compound, symmetry, case, functional, remark, result
CaCd2Cs2S4, C2/m, uniaxial strain ε = +1.2% along [100], DFT-PBEsol, -, calculated Eg^dir 1.957 eV
Al4As2GaP3, R3m, -, evGW0@r²SCAN, -, calculated bandgap energy 1.72 eV
Al2S2BrI, Pmm2, -, DFT (LDA), -, calculated bandgap energy 1.60 eV
Zr5TaSi4, P4/m, -, PET-OMAD-S (machine-learned potential), -, V/N 17.7 Å³/atom
FrInTe2, P63/mmc, -, DFT-PBEsol, without LO-TO splitting, highest-frequency Γ mode without LO–TO splitting 157 cm⁻¹
InOSc3, Pm-3m, -, DFT-r2SCAN, -, V/N 17.4 Å³/atom
BaLa2HfO6, R3, -, OFR2, -, V/N 16.5 Å³/atom
Cu2MgMo, P4/mmm, -, DFT-PBEsol, -, DOS within ~0.2 eV of EF 0.471 states/eV per atom; average Fermi velocity 5.406 10⁵ m/s; Hill shear modulus 60.92 GPa; isotropic Young's modulus in the Voigt–Reuss–Hill (VRH) scheme 158.5 GPa; elastic stiffness c11 205.2 GPa; elastic stiffness c12 88.40 GPa